First-principles data

When the reaction HfCl4 → HfCl3* + Cl* at a full inhibitor layer of methanethiol (bound by MeSH + OH* → CH3S* + H2O; 3.3 per nm²), less one molecule per cell, on amorphous HfO₂ surface with an OH density of 6.7 nm⁻² (cell footprint 1.19 nm², gas pressure set to 10 Pa) is calculated with transition-state theory on HSE06-D3(BJ)//r2SCAN+rVV10 (remark: not checked against measurements; one patch of a glass that a learned potential made; the product can fall back, so it assumes a further step that takes 1 s; with estimated vibrations), the base-10 logarithm of the per-site net rate in s⁻¹ at 150 °C, assuming no competing reactions is -0.9, the base-10 logarithm of the per-site net rate in s⁻¹ at 250 °C, assuming no competing reactions is -0.7 and the base-10 logarithm of the per-site net rate in s⁻¹ at 350 °C, assuming no competing reactions is -0.5.